Simulation summary

We ran SCAN+rVV10 on a sheet of orthorhombic CuGeO3 in Pmma (2 layers) (remark: not the ground state) and found that its magnetic moment per atom is 0.20 μ_B/atom.

When a freestanding sheet of Bi2 In3 Sb1 Te9 in Cm, #8 (1L) is calculated with HSE06+D3, the computed band gap Eg is 0.65 eV.

When a neutral Te antisite on the In site (site 2 of 7) in ordered In0.875Ga0.125Te0.375Se0.625 in P3m1, #156 (supercell size: 48 atoms) is calculated with DFT-LDA, the net spin magnetic moment per cell is 0.988 μB and the maximum spin magnetic moment on a single atom is 0.480 μB.

When a neutral La antisite on the Ru site in La2 Li1 O6 Ru1 in P2_1/c, #14 (40-atom simulation cell, with respect to the elemental phases) is calculated with MACE-MPA-0 (machine-learned potential) (remark: not the ground state), the energy of formation is -1.43 eV.